We ran r2SCAN+rVV10 on orthorhombic HgCd2Se2S (Cmc21, orthorhombic) and found that its percent change of axes for 1 percent of volume (a) is 0.35, its percent change of axes for 1 percent of volume (b) is 0.35 and its percent change of axes for 1 percent of volume (c) is 0.30.

We ran r2SCAN on rhombohedral TiMoC2 (R3m, rhombohedral) and found that its percent change of axes for 1 percent of volume (a) is 0.36 and its percent change of axes for 1 percent of volume (c) is 0.28.